Calculated properties

Formula	Space group	System	Functional	Result	expt.
HoPtSb	F-43m, no. 216	gap: own	r2SCAN+rVV10, with independent particles	absorber thickness for OD = 3 at λ = 193 nm 43 nm; refractive index n of the film at 193 nm 2.32; film extinction coefficient at 193 nm 2.40	-
CdAlSbTe	R3m	temperature: 300, mass of: Al, mass: 118.2	Boltzmann equation in r2SCAN+rVV10, with Al's mass set to 118.2	off-diagonal share of the phonon thermal conductivity at 300 K from r2SCAN Boltzmann transport with one atomic species assigned a different mass 0.77 %; 4-phonon to total scattering rate ratio τ_4ph⁻¹/τ_tot⁻¹ for heat-carrying modes with one element's mass rescaled (phonon BTE, r2SCAN, 300 K) 19.2 %; phonon MFP at 50% κL accumulation at 300 K from the r2SCAN BTE with the atomic mass of one element modified 75.8 nm; κph,a (300 K, r2SCAN BTE, modified mass for one atomic species) 7.32 W m-1 K-1; r2SCAN lattice thermal conductivity κ_lat in the b direction at 300 K from the Boltzmann transport equation with one element's mass altered 7.32 W m-1 K-1; κL along c at 300 K (r2SCAN BTE, mass of one atomic species changed) 6.43 W m-1 K-1	-
SnSb2Te3	P3m1, no. 156	-	r2SCAN+rVV10	density 6.42 g/cm³; ΔE vs. competing phases 5 meV per atom; cohesive energy 2.92 eV/atom; DOS at the Fermi level 0.02 per eV per atom	-
rhombohedral bismuth triselenide	R-3m, no. 166	-	r2SCAN+rVV10	shear modulus of elasticity 20 GPa; Young's modulus 51 GPa	Bi2Se3 (R-3m): Young's modulus 110.2 GPa (Se-deficient, Bi-rich, c-axis-oriented film on InP(111), nanoindentation)